| crystal | symmetry | functional | shear modulus [GPa] | Young's modulus [GPa] |
|---|---|---|---|---|
| LiErS$_2$ | No. 166 | r2SCAN | 33 | 83 |
| Ti$_3$Fe | No. 71 | r2SCAN | 66 | 168 |
| ordered Mg$_{0.2}$Zn$_{0.8}$Te | No. 82 | r2SCAN | 22 | 57 |
| Th$_4$CN$_3$ | No. 139 | r2SCAN | 91 | 233 |
| Hf$_3$TlC | No. 221 | r²SCAN+rVV10 | 79.8 | 205 |
| LiTl$_4$F$_5$ | No. 87 | r2SCAN | 12 | 31 |
| barium nickel tetrafluoride | No. 36 | r²SCAN+U | 30 | 79 |
| Sc$_2$N | No. 166 | PBEsol | 60 | 152 |
| Sm$_2$(CN$_2$)$_3$ | No. 12 | r2SCAN | 40 | 107 |
| ordered CdTe$_{0.8}$S$_{0.2}$ | No. 44 | r²SCAN+rVV10 | 14 | 38 |
| Ta$_2$Mo | No. 139 | r2SCAN | 58 | 159 |
| scandium monoantimonide | No. 194 | r²SCAN+rVV10 | 43 | 108 |
| HgI$_7$ | No. 2 | r²SCAN+rVV10 | 6 | 17 |
| Y$_2$MoO$_5$ | No. 62 | r²SCAN+U | 110 | 279 |
| Cs$_2$HgAsBr$_6$ | No. 225 | r²SCAN+rVV10 | 9 | 25 |
| Y3GaTe2 | Immm | r2SCAN | 35 | 89 |